First-principles data

ScCo6Ge6 (10-11) surface (P6/mmm), t_film = 3.8 Å; DFT (PBEsol); surface energy: 1.72 J/m2
Na2HgSnSe4 (100) surface (I-4), t_film = 10.1 Å; TM (remark: doubtful: it includes the strain energy of another functional's geometry); surface energy: 0.23 J/m2